reaction Ir(cyclo[CCH2CH2CHCHCH2CH2CH])(Cp)* → Ir(Cp)* + cyclo[CCH2CH2CHCHCH2CH2CH]* on Ir(211) / rev-vdW-DF2 (remark: the barrier may be far too high, as the path may not begin at the reactant's lowest pose) / Ir-C bond length in the transition state (breaking bond) 2.51 angstrom / imaginary frequency of the transition state (magnitude, rigid slab) 118 cm⁻¹ / net adsorbate charge at the transition state from Bader analysis -0.15 e / zero-point energy contribution to the forward activation barrier -0.03 eV